Computed values

Na5Mn2GaF12(112) slab (P-1, no. 2) | r²SCAN+U | surface energy σ: 0.5 J/m²
BaZn2Sb2 (Pnma), (201) surface | r²SCAN+rVV10 | surface energy σ: 0.7 J/m²
Ba3CaMg5Bi6(11-21) slab (P31m, no. 157) | r²SCAN | surface energy σ: 0.4 J/m²
V3N (C2221), (201) surface | r²SCAN | surface energy σ: 2.7 J/m²
Ir8Pt8BeSi7(210) slab (F-43m, no. 216) | r²SCAN | surface energy σ: 2.3 J/m²
rutile-type MgH2(210) slab | r²SCAN | surface energy σ: 0.7 J/m²
ZnMnS2(103) slab (I-42d, no. 122) | r²SCAN | surface energy σ: 0.7 J/m²
α-NaVO3(110) slab (C2/c, no. 15) | r²SCAN | surface energy σ: 0.3 J/m²
half-Heusler YNiBi(100) slab, non-spin-polarized | r²SCAN (remark: may be polar) | surface energy σ: 1.2 J/m²
CdAl2Te4(001) slab (Pmm2, no. 25) | r²SCAN+rVV10 | surface energy σ: 0.4 J/m²
ZnCr2N3(130) slab (Immm, no. 71) | r²SCAN | surface energy σ: 1.1 J/m²
Zn4TeSe3(210) slab (P-43m, no. 215) | r²SCAN+rVV10 | surface energy σ: 0.8 J/m²